Calculated properties

DFT-HSE06 predicts that V₂Pd (space group No. 129) (at p = 6 GPa) (remark: doubtful: the k-mesh, or the interpolation on it, may be too coarse) has a lowest ω_opt(Γ) (< 0 if imaginary) of 82.49 cm-1.